First-principles data

At the PBEsol level, BaTeSe2 in P4mm (-1% biaxial strain in the (001) plane) (remark: without LO-TO splitting) shows a highest-frequency Γ mode without LO–TO splitting of 145 1/cm.

At the PBEsol level, monoclinic Al7AsInN5P2 in No. 6 (uniaxial strain ∥ [010]: -1%) (remark: without LO-TO splitting) shows a highest-frequency Γ mode without LO–TO splitting of 712 1/cm.

At the HSE06 level, HfPt2Si2 in I4/mmm (on the lattice of HfNi2Si2) (remark: without LO-TO splitting) shows a highest-frequency Γ mode without LO–TO splitting of 779 1/cm.

According to PET-OMat-S (machine-learned potential), cubic F6HfMn in No. 225 (remark: without LO-TO splitting) has a highest-frequency Γ mode without LO–TO splitting of 637 1/cm.

At the MACE-MPA-0 (machine-learned potential) level, Au2CdZn in P4/mmm (remark: without LO-TO splitting) shows a highest-frequency Γ mode without LO–TO splitting of 145 1/cm.

At the HSE06+D3 level, rhombohedral AsAt3 in No. 148 (remark: without LO-TO splitting) shows a highest-frequency Γ mode without LO–TO splitting of 189 1/cm.

According to LDA, hexagonal SnTi2 in No. 194 (remark: without LO-TO splitting) has a highest-frequency Γ mode without LO–TO splitting of 293 1/cm.

At the r2SCAN level, ZnSnP2 in R3m (on the lattice of ZnSnAs2) (remark: without LO-TO splitting) shows a highest-frequency Γ mode without LO–TO splitting of 307 1/cm.

According to PBEsol, Cu2HgGeS2Te2 in Fmm2 (remark: without LO-TO splitting) has a highest-frequency Γ mode without LO–TO splitting of 306 1/cm.

According to PBEsol, LiYTe2 in I41/amd (remark: without LO-TO splitting) has a highest-frequency Γ mode without LO–TO splitting of 169 1/cm.

At the PET-OMat-S (machine-learned potential) level, NiAuCu2 in R3m (remark: without LO-TO splitting) shows a highest-frequency Γ mode without LO–TO splitting of 258 1/cm.

At the PBEsol level, Pd2AuZn3 in P4/mmm (at 10 GPa) (remark: without LO-TO splitting) shows a highest-frequency Γ mode without LO–TO splitting of 233 1/cm.

At the PBEsol level, orthorhombic GeTaTi in No. 59 (remark: without LO-TO splitting) shows a highest-frequency Γ mode without LO–TO splitting of 269 1/cm.

According to PET-OMat-S+D3(BJ) (machine-learned potential), orthorhombic K2Li2Te4Ti in No. 21 (remark: without LO-TO splitting) has a highest-frequency Γ mode without LO–TO splitting of 403 1/cm.

At the r2SCAN level, zinc blende BeS in No. 216 (remark: without LO-TO splitting) shows a highest-frequency Γ mode without LO–TO splitting of 556 1/cm.

At the PBEsol level, LiHS in Ama2 (remark: without LO-TO splitting) shows a highest-frequency Γ mode without LO–TO splitting of 2532 1/cm.